compound	space group	method	ideal switching field [MV/cm]
Li6 Mg2 O30 Sb5 Ta5	#1	a switching path (energies and Berry phases in r2SCAN)	20.1
Bi3 K3 O18 Ti4 V2	#3	a switching path (energies and Berry phases in r2SCAN)	20.7
Bi1 Fe1 O3	#8	a switching path (energies and Berry phases in r2SCAN+U)	22.2
P12 S5 Sn5	#6	a switching path (energies and Berry phases in r2SCAN+rVV10)	12.5
WSb2O6	Pmn21	a switching path (energies and Berry phases in r2SCAN)	11.4
Li2Al4NbVN8	P21	a switching path (energies and Berry phases in r2SCAN)	28.1
tetragonal perovskite TiSnO3	#99	a switching path (energies and Berry phases in r2SCAN+U)	15.2
Al1 N1	#31	a switching path (energies and Berry phases in r2SCAN)	52.2
Bi2 Cd1 Mn1 O6	#146	a switching path (energies and Berry phases in r2SCAN+U)	41.2
orthorhombic YFeO3	#62	a symmetry test for polarity (on r2SCAN+U's structure)	0
Bi2GeSe4	Cm	a switching path (energies and Berry phases in r2SCAN+D4)	0.5
Mo1 Na2 O6 Ti1	#146	a switching path (energies and Berry phases in r2SCAN+U)	4.7